Calculated properties

rhombohedral Sn₃Si₄C₃ in R3m, no. 160, (0001) in-plane biaxial strain of +3%, no out-of-plane cell relaxation / PET-OMat-S (machine-learned potential) / energy difference ΔE with respect to the unstrained lattice: 16.81 meV/atom / direction-averaged in-plane stress σip (positive for tension): 4.605 GPa
InVO₄-V, biaxially strained by +0.75% in the (100) plane / PET-OMat-S (machine-learned potential) / energy difference ΔE with respect to the unstrained lattice: 0.926 meV/atom / direction-averaged in-plane stress σip (positive for tension): 1.711 GPa
tetragonal Cd₂ZnSeTe₂ in I-4m2, no. 119, +2.4% [001]/[100] shear strain / PET-OMat-S+D3(BJ) (machine-learned potential) / energy difference ΔE with respect to the unstrained lattice: 1.130 meV/atom / τ: 0.515 GPa
InAlP2 in P3m1, -1.5% biaxial strain in the (0001) plane / DFT-LDA / energy difference ΔE with respect to the unstrained lattice: 5.708 meV/atom / direction-averaged in-plane stress σip (positive for tension): -2.653 GPa
orthorhombic ordered Hg₀.₅Zn₀.₅S in Pna2₁, no. 33, biaxially strained by -1% in the (001) plane / DFT (PBEsol) / energy difference ΔE with respect to the unstrained lattice: 1.683 meV/atom / direction-averaged in-plane stress σip (positive for tension): -1.231 GPa
triclinic LaYO₄ in P1, no. 1, biaxially strained by +4.5% in the (010) plane / DFT (PBEsol) / energy difference ΔE with respect to the unstrained lattice: 28.89 meV/atom / direction-averaged in-plane stress σip (positive for tension): 6.556 GPa
quaternary Heusler MnCoNiSn, biaxially strained by -1% in the (001) plane / MACE-MPA-0 (machine-learned potential) / energy difference ΔE with respect to the unstrained lattice: 0.798 meV/atom / direction-averaged in-plane stress σip (positive for tension): -0.894 GPa
tetragonal LuMo₅ in P4/mmm, no. 123, uniaxial strain ε = +0.5% along [100] / PET-OMAD-S (machine-learned potential) / energy difference ΔE with respect to the unstrained lattice: 0.328 meV/atom / uniaxial stress σ (positive in tension): 1.243 GPa
rhombohedral ordered Cd₀.₂Zn₀.₈Se₀.₈Te₀.₂ in R3m, no. 160, biaxially strained by +1.6% in the (11-20) plane / Stillinger-Weber (force field) / energy difference ΔE with respect to the unstrained lattice: 4.455 meV/atom / direction-averaged in-plane stress σip (positive for tension): 1.789 GPa
Cd2SnO4 in Pbam, +2.4% shear strain between [001] and [010] / DFT (PBEsol) / energy difference ΔE with respect to the unstrained lattice: 1.194 meV/atom / τ: 1.261 GPa
Na2PbSnCl6 in R3, -3% uniaxial strain along [0001], other dimensions held / DFT (PBEsol) / energy difference ΔE with respect to the unstrained lattice: 1.911 meV/atom / uniaxial stress σ (positive in tension): -0.732 GPa
BaSrCa2Sb2O in I4mm, -2.4% biaxial strain in the (001) plane / r2SCAN meta-GGA / energy difference ΔE with respect to the unstrained lattice: 11.85 meV/atom / direction-averaged in-plane stress σip (positive for tension): -2.791 GPa
orthorhombic GaAl₂As₂Sb in Imm2, no. 44, biaxially strained by +2.4% in the (010) plane / DFT (PBEsol) / energy difference ΔE with respect to the unstrained lattice: 11.50 meV/atom / direction-averaged in-plane stress σip (positive for tension): 3.069 GPa
orthorhombic ordered Ga₀.₅Al₀.₅BSb₂ in Pmm2, no. 25, biaxially strained by +3% in the (001) plane / DFT (PBEsol) / energy difference ΔE with respect to the unstrained lattice: 14.30 meV/atom / direction-averaged in-plane stress σip (positive for tension): 3.273 GPa
CsY2TlSe4 in P-6m2, -0.5% uniaxial strain along [0001] / DFT (PBEsol) / energy difference ΔE with respect to the unstrained lattice: 0.146 meV/atom / uniaxial stress σ (positive in tension): -0.317 GPa
trigonal ordered Ga₀.₅Al₀.₅N in P3m1, no. 156, biaxially strained by -2.4% in the (10-10) plane / SevenNet-l3i5+D3(BJ) (machine-learned potential) / energy difference ΔE with respect to the unstrained lattice: 14.95 meV/atom / direction-averaged in-plane stress σip (positive for tension): -9.320 GPa
tetragonal Mg₂AgGaTe₄ in I-42m, no. 121, uniaxial strain ε = +1.5% along [001] / r2SCAN+SOC / energy difference ΔE with respect to the unstrained lattice: 0.577 meV/atom / uniaxial stress σ (positive in tension): 0.392 GPa
tetragonal Rb₂SeBr₄ in I4/mmm, no. 139, (110) in-plane biaxial strain of +2%, no out-of-plane cell relaxation / r2SCAN meta-GGA / energy difference ΔE with respect to the unstrained lattice: 2.187 meV/atom / direction-averaged in-plane stress σip (positive for tension): 0.431 GPa
α-cristobalite SiO₂, (110) in-plane biaxial strain of +2%, no out-of-plane cell relaxation / non-SCC DFTB (tight binding) / energy difference ΔE with respect to the unstrained lattice: 1.495 meV/atom / direction-averaged in-plane stress σip (positive for tension): 0.880 GPa
tetragonal GaAl₂BN₄ in I-4, no. 82, biaxially strained by -3% in the (001) plane / AM05 / energy difference ΔE with respect to the unstrained lattice: 19.84 meV/atom / direction-averaged in-plane stress σip (positive for tension): -11.52 GPa
zinc-blende CdS, biaxially strained by +1% in the (111) plane / r2SCAN meta-GGA / energy difference ΔE with respect to the unstrained lattice: 1.312 meV/atom / direction-averaged in-plane stress σip (positive for tension): 0.985 GPa
In3Ga3Sb2P4 in Cm, +1.6% biaxial strain in the (001) plane / r2SCAN meta-GGA / energy difference ΔE with respect to the unstrained lattice: 4.693 meV/atom / direction-averaged in-plane stress σip (positive for tension): 1.799 GPa
trigonal CsRbLiInH₆ in P3m1, no. 156, biaxially strained by +1.6% in the (0001) plane / PET-MAD-S 1.6 (machine-learned potential) / energy difference ΔE with respect to the unstrained lattice: 1.184 meV/atom / direction-averaged in-plane stress σip (positive for tension): 0.663 GPa
TaNb3V4Al4 in Pmm2, +1% biaxial strain in the (001) plane / PET-MAD-S 1.6 (machine-learned potential) / energy difference ΔE with respect to the unstrained lattice: 1.922 meV/atom / direction-averaged in-plane stress σip (positive for tension): 1.931 GPa
Ag2ZnSiS4 in Pmn21, +2% biaxial strain in the (001) plane, other dimensions held / PBEsol+D3 / energy difference ΔE with respect to the unstrained lattice: 8.155 meV/atom / direction-averaged in-plane stress σip (positive for tension): 3.192 GPa
scheelite SrWO₄, uniaxial strain ε = +1.6% along [110] / PET-MAD-S 1.6 (machine-learned potential) / energy difference ΔE with respect to the unstrained lattice: 1.124 meV/atom / uniaxial stress σ (positive in tension): 1.521 GPa
wurtzite ZnO in P63mc, -2% biaxial strain in the (10-10) plane / PET-OMAD-S (machine-learned potential) / energy difference ΔE with respect to the unstrained lattice: 5.277 meV/atom / direction-averaged in-plane stress σip (positive for tension): -3.521 GPa
tetragonal Ba₂IrO₄ in I4/mmm, no. 139, +3.6% [100]/[001] shear strain / PET-OMat-S (machine-learned potential) / energy difference ΔE with respect to the unstrained lattice: 2.754 meV/atom / τ: 1.472 GPa
trigonal Ga₂BP₃ in P3m1, no. 156, biaxially strained by -1.5% in the (0001) plane / PET-OMat-S (machine-learned potential) / energy difference ΔE with respect to the unstrained lattice: 4.984 meV/atom / direction-averaged in-plane stress σip (positive for tension): -3.104 GPa
orthorhombic SrSnO₃ in Imma, no. 74, +1.5% [010]/[100] shear strain / vdW-DF-cx / energy difference ΔE with respect to the unstrained lattice: 0.335 meV/atom / τ: 0.541 GPa
zinc-blende Si₀.₅Ge₀.₅, uniaxial strain ε = +0.75% along [110] / Tersoff (force field) / energy difference ΔE with respect to the unstrained lattice: 0.544 meV/atom / uniaxial stress σ (positive in tension): 1.095 GPa
triclinic AlIn₃N₂PAs in P1, no. 1, uniaxial strain ε = -2% along [001] / r2SCAN+D3(BJ)-ATM / energy difference ΔE with respect to the unstrained lattice: 2.921 meV/atom / uniaxial stress σ (positive in tension): -2.436 GPa